{"formula": "BaIrO3", "sg": "P63mc", "case": "(11-20) surface, 11.4 Å film", "xc": "MACE-MPA-0 (machine-learned potential)", "surface energy [J/m²]": 0.68}
{"formula": "monoclinic CuSnSbSe3", "sg": "P21/m", "xc": "SCAN+rVV10", "remark": "doubtful: it includes the strain energy of another functional's geometry", "ΔHf [eV/atom]": -0.22}